bare TiN(100), MoO2Cl2 adsorbed on a full inhibitor layer of iodoethane (bound by EtI → C2H5* + I*; 1.7 per nm²), less one molecule per cell,, 1.78 nm² cell, gas at 10 Pa; transition-state theory on rev-vdW-DF2//r²SCAN+rVV10 (remark: not checked against measurements; its electronic state is in doubt; the inhibitors move aside, over an unknown barrier; with estimated vibrations); log10 θ_mol,eq (fractional, non-reactive) at 400 °C: 0.0